[r2SCAN+rVV10//rev-vdW-DF2] AlH2(N(CH3)2) adsorbed on Al-terminated Al3Ta(110) (remark: the same calculation in rev-vdW-DF2 missed its lab check): adsorbate binding energy (negative = attractive) = -2.74 eV, formation energy relative to Al(s), CH4(g), NH3(g) and H2(g) = 0.01 eV
[PBEsol (partly with r2SCAN force constants) + T-matrix and Boltzmann transport] beta-Si3N4 (P63/m), interstitial B, charge +1, no free-carrier scattering, 1e20 defects/cm³, averaged over directions (remark: the same calculation in r2SCAN missed its lab check on dopants that give free carriers; the defect's scattering is probably a little low; this method makes the pure crystal's conductivity far too high): defect-induced thermal resistivity at 300 K = 5.6 m K/kW
[TASK on r2SCAN+rVV10 geometries] 2H-MoSe2 (P63/mmc) substitutionally doped with niobium to 6.7×10²⁰ cm⁻³ (4.17% of the molybdenum sites), bulk layered structure, periodically repeated neutral impurities, r2SCAN+rVV10 lattice of the pure host, spin-orbit coupling not included (remark: not checked against measurements): change in VBM energy due to doping, with the host atom cores as reference = 0.074 eV, spectral weight P_Km(k) of the valence band edge state = 96 %, Nb character of the VBM = 3.3 %, energy shift of the bottom of the conduction band on doping, with the cores of the host atoms lined up = 0.031 eV, fraction of spectral weight preserved at the conduction band edge = 97 %, CBM weight on Nb = 0.4 %
[transition-state theory on rev-vdW-DF2//r2SCAN+rVV10] amorphous SiO2 surface bearing 4.1 OH groups per nm², reaction O-H* + MoOF4 → O-MoOF3* + HF at a full inhibitor layer of (dimethylamino)trimethylsilane (bound by SiMe3(NMe2) + H* → SiC3H9* + C2H7N; 2.8 per nm²), less one molecule per cell,, at a gas pressure of 10 Pa, in a 1.45 nm² simulation cell (remark: not checked against measurements; one patch of a glass that a learned potential made; the slab has a lower form; with estimated vibrations): Arrhenius parameter E_a for the rate constant from the adsorbed state at 400 °C = 0.96 eV, lg(k/s⁻¹) for the reaction starting from the adsorbed state, 400 °C = 6.1, lg(k_rev/s⁻¹), T = 400 °C = 8.6, −k_B d ln k_des/d(1/T) of the gaseous product at 400 °C = 0.54 eV, log10 k in s⁻¹ for the product desorption step at 400 °C = 11.1, log10 of the probability of reaction per gas-surface collision at 400 °C = -6.5
[ωB97M-V/SMD//B3LYP-D4] the aqueous cleavage of the Si-O bond of Si(CH3)3-OSiH3 (a cluster model of a low-k organosilicate) by water (helped by H3PO4), 3 further explicit waters, etchant at 1 mol/L, direct path with no adduct (remark: this method missed its lab check; the change with temperature is unreliable): free energy of activation ΔG_act (80 °C, max. rise from reactants or any prior minimum) = 110.4 kJ/mol, base-10 logarithm of the per-bond Eyring rate in s⁻¹ at 80 °C and an etchant concentration of 1 mol L⁻¹ = -3.5, free energy of activation ΔG_act (160 °C, max. rise from reactants or any prior minimum) = 126.2 kJ/mol, base-10 logarithm of the per-bond Eyring rate in s⁻¹ at 160 °C and an etchant concentration of 1 mol L⁻¹ = -2.3
[r2SCAN ΔSCF on r2SCAN+rVV10 geometries] hydroxylated (001) face of monoclinic-phase HfO2 bearing 7.6 bridging OH groups per square nanometer, Sn atom (in C6H18N3Sn; bonded to 3 N, and to 3 O of the surface) of the adsorbed product of the step O-H* + Sn(NMe2)4 → O-Sn(NMe2)3* + HNMe2, coverage 0.95 × 10¹⁴ cm⁻² (remark: its lab check passed, but had no case like this; its calibration, in a metal, may not carry over; the product may have lower forms): Sn 3d5/2 core-level binding energy (CLBE, from the surface's pre-adsorption vacuum level, aligned to one measured peak) = 491.09 eV
[transition-state theory on optB88-vdW//r2SCAN+rVV10] hydroxylated monoclinic ZrO2(-111) facet bearing 4.5 bridging OH groups per square nanometer, reaction O-H* + HfCl4 → O-HfCl3* + HCl at a full inhibitor layer of butylphosphonic acid (bound by BuPO3H2 + OH* → PC4H10O3* + H2O; 4.5 per nm²), less one molecule per cell,, at a gas pressure of 10 Pa, in a 1.33 nm² simulation cell (remark: not checked against measurements; from a constrained structure, not a true saddle; other bonds change too; the reference layer relaxed to a lower form; the separated products may be too high; the true top may be higher; with estimated vibrations): log10 of net reaction events per site per second at 150 °C, disregarding competing reactions = -3.4, log10 of net reaction events per site per second at 250 °C, disregarding competing reactions = -2.9, log10 of net reaction events per site per second at 350 °C, disregarding competing reactions = -2.4
[RPBE//rev-vdW-DF2] reaction HI* → H* + I* on Al/Ni-terminated NiAl(110) precovered with 10.7 O per nm², 0.94 nm² of surface per periodic cell (remark: the surface itself rearranges; an adsorbed state may be short-lived; the saddle is mainly another motion than the bond's breaking; the reactant is unbound in this method, so this means little): energy barrier for the surface reaction from the adsorbed initial state = 0.06 eV